Calculated properties

## amorphous HfO2 with 6.7 OH/nm², reaction C2H3O2* + H2O → AcOH + OH* at a full inhibitor layer of acetic acid (bound by AcOH + OH* → C2H3O2* + H2O; 6.7 per nm²), supercell area of 1.19 nm²
r2SCAN+rVV10 results
remark: one patch of a glass that a learned potential made
length of the new O-Hf bond in the product: 1.95 Å